Calculated properties

According to PBEsol, the band of the rock of CH3 bonded to C (mixed with the C-C stretch of CH3 bonded to C; N-C stretch of CH2 bonded to C and N; the 2nd highest in wavenumber of 3 such; 3 modes per cell) at the reacting site after the step N-H* + Hf(NEtMe)4 → N-Hf(NEtMe)3* + HNEtMe on AlN(10-10), with one NH2 on each top Al and one H on each top N (0.9 nm² cell) (remark: the product may have lower forms) has an intensity-weighted harmonic frequency ΣI_iω_i/ΣI_i of 868 cm-1.
At the PBEsol level, random vacancies on the Al sublattice of tantalum trialuminide (Al3Ta) (I4/mmm) (D022 structure, 6.2 per 100 lattice sites, or 8% of the Al sites) shows a density of 6.88 g/cm^3 and a volume dilatation referred to a perfect lattice of as many sites (uncertain by no less than 0.5 percentage points) of -1.3 %.
At the ωB97M-V//PBE0-D3(BJ) level, the gas-phase reaction CoCp(CO)2 + HF → CoF(CO)2 + CpH (remark: not checked against measurements; unsure, as CCSD(T) disagrees; the products need a change of spin; the barrier from the reactants' complex may be much higher) shows a single-step enthalpy of the transition state relative to separated reactants at 298 K of 136.4 kJ/mol, a ΔG‡ (298 K, 1 bar), one step, relative to separated reactants of 176 kJ/mol, a ΔG‡ (500 K, 1 bar), one step, relative to separated reactants of 205 kJ/mol and a ΔG‡ (700 K, 1 bar), one step, relative to separated reactants of 234 kJ/mol.
At the r²SCAN level, an O atom (neighbours Ga at 1.83 Å (which has 4 O), Ga at 1.85 Å (4 O), Ga at 2.12 Å (5 O); 3.38 Å from the defect) at an O vacancy holding one H (charge -1; as H on metal; the missing O was bonded to 3 Ga; nearest metals Ga at 1.8 Å, Ga at 1.9 Å, Ga at 2.4 Å, Ga at 3.3 Å and Ga at 3.6 Å) in amorphous Ga2O3 (remark: not checked against measurements; a learned potential made the glass; metals trap two of the electrons, and in HSE06 such forms are almost never as stable as charge +1; without the cell's charged background, about 0.2 eV higher per unit of positive charge; with the core hole its sign may differ) shows an O 1s XPS binding energy shift (initial-state approximation) referenced to the mean of all O sites in the defect-free film of 0.33 eV and an initial-state O 1s core-level binding energy shift relative to the same atom in the defect-free structure of 1.05 eV.
At the LAK on r²SCAN geometries level, an O atom (bonded to 1 Ga and 2 Zn; to 1 In, 1 Ga and 2 Zn without the defect; 2.91 Å from the defect) at interstitial H (charge -1; as H on metal; nearest metals In at 1.8 Å, In at 2.0 Å, Zn at 3.0 Å, Zn at 3.0 Å and Zn at 3.2 Å) in a-InGaZnO (In:Ga:Zn = 1:1:4) (remark: such values missed their lab check; a learned potential made the glass; usually not the lowest form at this charge; includes a lasting rearrangement of the glass) shows an electric quadrupole coupling constant C_Q of the O-17 nucleus of 3.27 MHz.
At the ωB97X-D3(BJ) level, gaseous Fe(dmbd)(CO)2⁻ (doublet, anion of: dicarbonyl(2,3-dimethylbutadiene)iron) shows a charge on the Fe atom from Hirshfeld population analysis (HPA) of -0.03 e, a Hirshfeld charge on the 2,3-dimethylbutadiene ligand of -0.50 e, a net Hirshfeld charge of each carbonyl (CO) ligand of -0.24 e, a Hirshfeld ρs(Fe) of 1.25, a Hirshfeld spin population on the 2,3-dimethylbutadiene ligand of -0.04 and a minimum Hirshfeld spin population on a single CO ligand of -0.11.
According to HSE06 ΔSCF on r²SCAN+rVV10 geometries, an N atom (in C7H20NSi, which has no bond to the surface; bonded to H, 2 C and Si; donating an H bond to O) of reacted SiMe3(NEt2) (turned into C7H20NSi (with H from the slab, with no bond to the surface)) on amorphous SiO2 bearing 4.1 OH groups per square nanometer (coverage 0.69 per nm²) (remark: not checked against measurements; one small patch, and a learned potential made the glass; the surface is metastable, as it has a lower form; other products may be lower) has a core-level N 1s binding-energy shift (relative to N bonded to 2 C and Si in gaseous SiMe3(NEt2)) of 2.58 eV.
At the r²SCAN+rVV10 level, a surface O atom (bonded to O and 3 Hf; 4.6 Å below the adsorbate-free surface's top heavy atom; one of 2 alike) beside reacted ClF3 (split into ClF (with no bond to the surface) and 2 × F (on Hf)) on amorphous HfO2 bearing 6.7 OH groups per square nanometer (coverage 0.84 per nm²) (remark: one small patch, and a learned potential made the glass; other products may be lower) shows a d_O-O of 1.46 Å, a shortest O–Hf bond of 2.26 Å and a maximum bond distance r_max(O–Hf) of 2.48 Å.
At the PBEsol level, wurtzite Al0.67Sc0.33N with 16.7% La on the cation sublattice ((0001) film at -2% biaxial strain, one quasi-random Al24Sc16La8N48 cell, single domain) (remark: not checked against measurements) shows a piezoelectric stress coefficient e33 of 2.13 C m⁻², a piezoelectric stress coefficient e31 of -0.63 C m⁻², a piezoelectric stress coefficient e15 of -0.89 C m⁻² and an effective piezoelectric stress coefficient e31,f of a clamped film of -1.88 C m⁻².
According to HSE06, interstitial H in a stack of amorphous HfO2 and amorphous SiO2 between TiN(001) electrodes with 1.7 more O per nm² (10.4 Å from the electrode's outer plane at interface 2 (with the amorphous SiO2) and 0.5 Å from the boundary between the oxides, in the amorphous SiO2, 8.6×10¹³ per cm²) (remark: one site in one model; includes a wider rearrangement of the stack; only one void was searched; not checked against measurements) has a formation energy at the Fermi energy of the electrode, using the H2 molecule as the chemical potential reference of 0.35 eV.
At the HSE06 on r²SCAN geometries level, an O atom (bonded to 1 In and 2 Ga; 2.73 Å from the defect) at an O vacancy holding one H (charge +1; as H on metal; the missing O was bonded to 1 In and 2 Ga; nearest metals Ga at 2.1 Å, Ga at 2.5 Å, In at 3.1 Å, Ga at 3.2 Å and Ga at 3.6 Å) in amorphous InGaO_x (In/Ga = 2/1) (remark: such values missed their lab check; a learned potential made the glass) shows an electric quadrupole coupling constant C_Q of the O-17 nucleus of 4.75 MHz.
According to CCSD(T)//ωB97X-D3(BJ), the gas-phase dissociative electron attachment e⁻ + iPrCp → C5H4 (SMILES [C]1C=CC=C1) + iPr⁻ (parent molecule: isopropylcyclopentadienyl radical) (remark: not checked against measurements) has a thermochemical reaction threshold ΔE(0 K) of 4.60 eV.